r2SCAN+rVV10 gives monoclinic LaPS4 (space group P21/m) an elastic tensor component C44 of 7.3 GPa, an elastic tensor component C55 of 12.7 GPa, an elastic tensor component C66 of 8.9 GPa, an elastic tensor component C15 of 4.2 GPa, an elastic tensor component C25 of -1.0 GPa and an elastic tensor component C35 of 0.5 GPa.